DFT results

With DFT-r2SCAN, we obtain for α-gallium germanium telluride a volumetric mass density of 5.21 g/cc, a decomposition energy ΔEd (compound minus competing phases) of -2 meV per atom and an E_coh of 3.29 eV per atom. In the lab, it shows a density of 5.3 g/cm³ (rhombohedral, directly measured, below X-ray density). Calculations on Sr2CaMoO6 (P21/c) with DFT-r2SCAN yield a rigidity modulus of 63 GPa and a Young's modulus of 162 GPa. With DFT-PBEsol, we obtain for orthorhombic HfIr2 (Cmmm) (elements: metals) a formation energy of the most stable exchange antisite pair of 2.09 eV. With r²SCAN+rVV10, we obtain for AuSb7Te16F48 (P1) a mean atomic volume of 17.8 Å3/atom.